3C-silicon carbide, substitutional B impurity at the C site complexed with a substitutional B impurity at the Si site, 3C polytype, charge -1, spin 1/2, about C3v symmetry, nucleus: Si with 4 C at 1.89 to 1.90 Å, 4.66 Å from the atom with the most spin, mean of 3 alike
functional: DD-PBE0 on HSE06 geometries
net spin on the atom (in its Voronoi cell): 0.020 electrons